Task: estimate the HSE06 result for Sr$_{2}$ScIn$_{3}$O$_{8}$ [Cm] (remark: doubtful: it includes the strain energy of another functional's geometry).
Answer: mixing energy relative to SrSc$_{2}$O$_{4}$ and SrIn$_{2}$O$_{4}$ in the Cmcm structure 8.001 meV atom⁻¹

Q: What does r2SCAN+D3(BJ)-ATM give for Sr2Sc3InO8 [Cm] (remark: doubtful: it includes the strain energy of another functional's geometry)?
A: The mixing energy relative to SrSc$_{2}$O$_{4}$ and SrIn$_{2}$O$_{4}$ in the Cmcm structure is 8.639 meV atom⁻¹.